Crystal; Symmetry; System; Method; Result
VPbO2; R-3m; -; MACE-MPA-0 (machine-learned potential); softest optical mode frequency at q = 0 (negative if unstable) -29.66 cm⁻¹
W3CrO12; Cm; -; r2SCAN meta-GGA; "ρ 6.017 g/cm^3; average nearest-neighbor distance ⟨d_NN⟩ 1.757 Å; unit-cell edge length a 10.67 Å; b lattice parameter 10.71 Å; lattice parameter c 3.845 Å; ∠(a, c) of the conventional cell 90.42 degrees"
L12 FePd3; -; at 2.5 GPa; r2SCAN meta-GGA; average volume per atom 14.2 Å³ per atom
AsGa2Sb; Amm2, no. 38; -; r2SCAN meta-GGA; total-energy difference E − E(ordered I-42d) 14.50 meV per atom